CaZn₄ in I4/mmm, tetragonal; r2SCAN (remark: metallic, and in good metals electrons carry most of the heat); electronic thermal conductivity κe at 300 K estimated using the Wiedemann-Franz law: 60 W/m-K; bulk-to-shear modulus ratio: 3.56; speed of longitudinal sound waves: 3.98 km s⁻¹; shear sound velocity: 1.80 km s⁻¹; vm: 2.03 km s⁻¹; θ_Debye: 228 K; theoretical minimum κL: 0.60 W/m-K
C15 DyAl₂; r2SCAN (remark: metallic, and in good metals electrons carry most of the heat); electronic thermal conductivity κe at 300 K estimated using the Wiedemann-Franz law: 19 W/m-K; bulk-to-shear modulus ratio: 1.30; speed of longitudinal sound waves: 5.43 km s⁻¹; shear sound velocity: 3.35 km s⁻¹; vm: 3.69 km s⁻¹; θ_Debye: 405 K; theoretical minimum κL: 0.92 W/m-K
Y4TeS3 in P63/mmc; r2SCAN (remark: metallic, and in good metals electrons carry most of the heat); electronic thermal conductivity κe at 300 K estimated using the Wiedemann-Franz law: 12 W/m-K; bulk-to-shear modulus ratio: 1.91; speed of longitudinal sound waves: 5.36 km s⁻¹; shear sound velocity: 2.98 km s⁻¹; vm: 3.31 km s⁻¹; θ_Debye: 347 K; theoretical minimum κL: 0.78 W/m-K
ScZr₄N₅ in I4/m, tetragonal; r2SCAN (remark: metallic, and in good metals electrons carry most of the heat); electronic contribution to the thermal conductivity (WF law, PBEsol, 300 K): 59 W/m-K; bulk-to-shear modulus ratio: 1.53; speed of longitudinal sound waves: 8.45 km s⁻¹; shear sound velocity: 4.99 km s⁻¹; vm: 5.53 km s⁻¹; θ_Debye: 721 K; theoretical minimum κL: 2.0 W/m-K
Zr₃SiC₂ in P6₃/mmc, hexagonal; r2SCAN (remark: metallic, and in good metals electrons carry most of the heat); electronic thermal conductivity κe at 300 K estimated using the Wiedemann-Franz law: 24 W/m-K; bulk-to-shear modulus ratio: 1.45; speed of longitudinal sound waves: 7.55 km s⁻¹; shear sound velocity: 4.53 km s⁻¹; vm: 5.01 km s⁻¹; θ_Debye: 602 K; theoretical minimum κL: 1.5 W/m-K
ScZr₂ in Cmcm, orthorhombic; r2SCAN (remark: metallic, and in good metals electrons carry most of the heat); electronic thermal conductivity κe at 300 K estimated using the Wiedemann-Franz law: 14 W/m-K; bulk-to-shear modulus ratio: 1.78; speed of longitudinal sound waves: 5.19 km s⁻¹; shear sound velocity: 2.94 km s⁻¹; vm: 3.27 km s⁻¹; θ_Debye: 339 K; theoretical minimum κL: 0.75 W/m-K
W₂NiRu in P4/mmm, tetragonal; r2SCAN (remark: metallic, and in good metals electrons carry most of the heat); electronic thermal conductivity κe at 300 K estimated using the Wiedemann-Franz law: 52 W/m-K; bulk-to-shear modulus ratio: 2.31; speed of longitudinal sound waves: 5.52 km s⁻¹; shear sound velocity: 2.89 km s⁻¹; vm: 3.23 km s⁻¹; θ_Debye: 401 K; theoretical minimum κL: 1.1 W/m-K
Ca₅YZn₆ in Cmmm, orthorhombic; r2SCAN (remark: metallic, and in good metals electrons carry most of the heat); electronic thermal conductivity κe at 300 K estimated using the Wiedemann-Franz law: 29 W/m-K; bulk-to-shear modulus ratio: 1.45; speed of longitudinal sound waves: 4.45 km s⁻¹; shear sound velocity: 2.67 km s⁻¹; vm: 2.95 km s⁻¹; θ_Debye: 305 K; theoretical minimum κL: 0.65 W/m-K